First-principles data

Crystal; Space group; Case; Method; Remark; Result
Mn-Co compound Mn₃Co; P4/mmm; (110)-oriented surface, 5.9 Å thin film; r²SCAN; -; total magnetic moment per atom 3.37 μB per atom
Ag₂GeSiSr; I4mm; -; PBEsol; -; K0 78 GPa
S₂SeY₃; P-3m1; La_Y center (next to 6 S), substituted fraction x = 1/12; r²SCAN; -; density of states N(E) averaged over approximately EF ± 0.4 eV 0.476 states/eV per atom
scandium copper tin sulfide (ScCuSnS₃); P2₁/m; Cuᵢ⁰ center, cell size N_atoms = 36; HSE06; doubtful: the cells may differ in a second way, such as a distortion that only some of them made, so their differences needn't come from the stated change; "calculated max. energy gap near EF 1.651 eV; calculated energy gap between occupied and unoccupied states 0.000 eV"
Ca-Pd-In compound CaPd₆In₆; Immm; Au_Pd center (site 2 of 2), dopant: Au, 8.33%; r²SCAN; -; density of states N(E) averaged over approximately EF ± 0.4 eV 0.446 states/eV per atom
double perovskite Ba₂MgO₆U; -; Pb_Mg center, substituted fraction x = 1/4; HSE06; doubtful; calculated max. energy gap near EF 2.175 eV
W-Ru compound WRu₂; I4₁/amd; -; MACE-MPA-0 (machine-learned potential); without LO-TO splitting; highest optical phonon frequency at Γ 188 1/cm
C₃Mo₆N₅Nb₂; P3m1; -; r²SCAN; -; "unit-cell parameter a 2.900 Å; c-axis length 22.91 Å"